Calculated properties

When the V_Mo–Br complex in trimolybdenum silicide (Pm3̄n, No. 223) (Br with 6 Mo and 3 Si neighbors) is calculated with r2SCAN, the lowest of the three local vibrational mode energies of Br (host atoms fixed) is 14 meV, the intermediate ħω of the three localized Br modes in a rigid host lattice is 25 meV and the vibrational quantum hν of Br in a rigid host (stiffest of three modes) is 29 meV.